Calculated properties

Task: estimate the r2SCAN result for Au2Ga2Se3S [C2].
Answer: hydrostatic bulk modulus 31.3 GPa